Calculations on Te(SiMe3)2 adsorbed on bare Cu(111) (coverage 0.67 per nm², intact) with vdW-DF2 yield a shortest bond from adsorbate Te to surface Cu of 2.95 Å.